crystal	system	theory	remark	Fermi-level-referenced Al 2p binding energy (calibrated with one measured line) [eV]
amorphous Al2O3 between Mo(110) electrodes with 6.2 more O per nm²	Al atom (bonded to 5 O at 1.81 to 1.94 Å; bonded to the added O; 2.6 Å into the amorphous Al2O3 from the electrode's outer plane) at interstitial O (1.1 Å outside the electrode's outer plane) in a stack	PBEsol ΔSCF on r²SCAN geometries	atoms' shifts narrowly missed their lab check; one small model of the interface; the stack has a lower, rebuilt form; the oxide's binding energies are probably too high	75.14
TiN(001)/amorphous SiO2/TiN(001) with an excess of 1.7 O atoms nm⁻²	added Al atom (bonded to 2 O at 1.79 to 1.82 Å and 1 Ti at 2.99 Å; 2.0 Å into the amorphous SiO2 from the electrode's outer plane) at Al on N's site (2.0 Å into the amorphous SiO2 from the electrode's outer plane) in a stack	r²SCAN ΔSCF	atoms' shifts narrowly missed their lab check; one small model of the interface; atoms move off their sites; the oxide's binding energies are probably too high	73.41